Q: What does r2SCAN give for VK3O3S [P2_1/m]?
A: The electric field gradient V_zz at V is 4.67 ×10²¹ V/m², the asymmetry parameter of the electric field gradient at V is 0.21, the magnitude of the V quadrupole coupling constant is 5.88 MHz, the highest pure quadrupole resonance frequency of vanadium is 1.25 MHz, the electric field gradient V_zz at S is 4.06 ×10²¹ V/m² and the asymmetry parameter of the electric field gradient at S is 0.19.

Q: What does r2SCAN+rVV10 shifted to the HSE06 gap give for RbLiN2H4 [Pnma]?
A: The long-wavelength limit of the optical refractive index n_∞ is 1.65, the ion-clamped dielectric constant is 2.73, the index of refraction at 589 nm is 1.67, the static electronic birefringence is 0.018, the Δn(589 nm) is 0.022 and the Abbe number is 39.

Task: estimate the r2SCAN result for Bi5Ba5O13 [C2].
Answer: bulk modulus under hydrostatic loading 48.0 GPa

Q: What does r2SCAN+rVV10 give for Ti2BiSe6 [C2/m]?
A: The real relative permittivity (n² − k²) at 633 nm is 4.6 and the imaginary part of the dielectric function at 633 nm is 10.

Q: What does r2SCAN give for SnTiHf [P-62m]?
A: The absorptive part of the interband relative permittivity at 0.5 eV is 47, the absorptive part of the interband relative permittivity at 0.75 eV is 29, the absorptive part of the interband relative permittivity at 1 eV is 31, the absorptive part of the interband relative permittivity at 1.25 eV is 40, the absorptive part of the interband relative permittivity at 1.5 eV is 28 and the absorptive part of the interband relative permittivity at 2 eV is 13.

Task: estimate the r2SCAN result for AcGeRuO6 [P-31c].
Answer: magnitude of the O quadrupole coupling constant 3.48 MHz and highest pure quadrupole resonance frequency of oxygen 0.936 MHz

Q: What does r2SCAN+U+rVV10 shifted to the HSE06 gap give for Cs2MnICl6 [I4/mmm]?
A: The refractive index at 589 nm (E ⊥ c) is 1.23 and the refractive index n_c at 589 nm is 2.24.

Q: What does r2SCAN+rVV10 shifted to the HSE06 gap give for C18H28N2O2 [P-1]?
A: The long-wavelength limit of the optical refractive index n_∞ is 1.69, the ion-clamped dielectric constant is 2.86, the index of refraction at 589 nm is 1.72, the static electronic birefringence is 0.167, the Δn(589 nm) is 0.191 and the Abbe number is 32.

Task: estimate the r2SCAN result for InCu2Sc [P6_3/mmc].
Answer: ħω_p 2.78 eV, rms band velocity at the Fermi level 3.73 ×10⁵ m/s, resistivity–mean free path product (ρλ) 25.2 ×10⁻¹⁶ Ω m², ω_p,min 2.76 eV, maximum plasma frequency 2.82 eV and product of resistivity and electron mean free path along the most favourable axis 24.7 ×10⁻¹⁶ Ω m²

Task: estimate the r2SCAN result for NbSc2C2 [C2/c].
Answer: partial DOS of Sc 3d states at E_F per eV and Sc atom 0.47, partial DOS of Nb 4d states at E_F per eV and Nb atom 0.46 and partial DOS of C 2p states at E_F per eV and C atom 0.083

Task: estimate the r2SCAN result for HfTaFe2 [P4/mmm].
Answer: magnitude of m_s(Fe) with SOC 1.41 μB

Task: estimate the r2SCAN result for CsIn(SO4)2 [P-3].
Answer: number of electrons in occupied 5p states per Cs atom 6.0, centre of gravity of the occupied Cs 5p states with respect to the top of the valence band -5.24 eV, number of electrons in occupied 5s states per In atom 0.5, centre of gravity of the occupied In 5s states with respect to the top of the valence band -7.19 eV, number of electrons in occupied 5p states per In atom 0.8 and centre of gravity of the occupied In 5p states with respect to the top of the valence band -5.87 eV

Q: What does r2SCAN give for SrGaSbO5 [C2/c]?
A: The shortest Ga–O distance is 1.84 Å, the shortest Sb–O distance is 1.95 Å and the shortest Sr–O distance is 2.45 Å.

Q: What does r2SCAN give for Ga4CuIr3Y2 [P-4m2]?
A: The computed fundamental gap including spin–orbit effects is 0.00 eV.

Q: What does r2SCAN+rVV10 give for Ce3LaRb4Se8 [R-3m]?
A: The magnetic moment per atom is 0.06 Bohr magnetons per atom.

Q: What does r2SCAN give for RuLi2H6 [Immm]?
A: The shortest Ru–H distance is 1.68 Å and the shortest Li–H distance is 1.97 Å.